DFT results

Q: What does DFT (r2SCAN) give for interstitial He in CsSrHf6N9 [P312]?
A: The binding energy of one added He atom is -0.12 eV, the volume that one added He atom takes up is 0.7 Å³ and the change of the cell's net moment with one He atom added is 0.00 μB.

Task: estimate the r2SCAN+rVV10 result for Si$_{16}$S$_{31}$ [#1].
Answer: energy of formation -0.70 eV/atom

Q: What does r2SCAN+rVV10 give for La$_{3}$AlO [#221]?
A: The surface energy of the lowest termination of the easiest face is 1.02 J/m² and the work function of the lowest termination of the easiest face is 2.55 eV.

Q: What does DFT (r2SCAN) give for a (100) slab of SrLaZnTaO$_{6}$ [#4]?
A: The surface energy is 1.17 J/m2.

Task: estimate the DFT (r2SCAN) result for ZrOSe [#129].
Answer: volume 15.0 Å³/atom

Task: estimate the DFT (r2SCAN) result for CdP2H [C2/c].
Answer: calculated least direct gap 1.67 eV

Q: What does DFT (r2SCAN) give for LiBeAlSi$_{3}$As$_{6}$ [#4]?
A: The calculated band gap is 1.36 eV.

Task: estimate the DFT (r2SCAN) result for Ba$_{3}$Sb$_{2}$O$_{8}$ [#166].
Answer: energy of formation -2.33 eV/atom

Task: estimate the DFT (r2SCAN) result for face-centered cubic cobalt.
Answer: net moment 1.84 μB/atom
Measurements on it find a saturation moment per atom of 1.7 μB (fcc, approximate value).

Q: What does r2SCAN+rVV10 give for NaLi$_{2}$Sr$_{8}$Cu$_{2}$Si$_{4}$Cl$_{5}$ [#166]?
A: The volume is 25.6 Å³/atom.

Q: What does the study of adsorption in HSE06+D4 (starting from r2SCAN's structures) give for the (01-11) surface of hexagonal La2O3 [P-3m1] (slab: large)?
A: The adsorption energy of OH by HSE06+D4 is 1.13 eV.

Q: What does DFT (r2SCAN) give for a neutral Ga vacancy (V$_{\mathrm{Ga}}$) in LiRh$_{3}$Ga$_{2}$ [#65] (Ga-rich regime)?
A: The defect formation energy is 3.92 eV.

Q: What does DFT (r2SCAN) give for Zr5Ge3Te [Aea2]?
A: The density is 7.20 g/cm³, the energy above competing phases is 35 meV/atom, the cohesive energy is 5.61 eV/atom and the states at Fermi level is 0.33 per eV per atom.

Task: estimate the HSEsol result for Mg$_{13}$Zn$_{13}$In$_{2}$Te$_{14}$Se$_{14}$ [#146].
Answer: calculated band gap 1.31 eV

Q: What does DFT (r2SCAN) give for a (0001) slab of RbPa$_{2}$P$_{3}$ [#164]?
A: The work function is 1.54 eV.

Task: estimate the HSE06+D3 result for TlBi$_{4}$In$_{6}$AlS$_{18}$ [#6].
Answer: energy of formation -0.62 eV/atom